Simulation summary

r2SCAN predicts that trigonal RbGaGeCl₆ (P312) has a mean electron mass of 1.12 electron masses.
PBEsol predicts that tetragonal MgBe₂ZnS₄ (P4̄2m) (under biaxial strain of +1% in the (001) plane) has a volume of 17.5 Å³ per atom.